Calculated properties

trigonal TaW<sub>2</sub>MoSe<sub>8</sub> (tantalum tungsten molybdenum selenide) (P3m1) by PBEsol → DOS within ~0.4 eV of E<sub>F</sub> 0.202 states/eV per atom
rhombohedral HfZrC<sub>2</sub> (hafnium zirconium carbide) (R-3m), neutral C-site vacancy (V<sub>C</sub>), 28-atom cell, from the pure elements by r2SCAN → E<sub>f</sub> 1.53 eV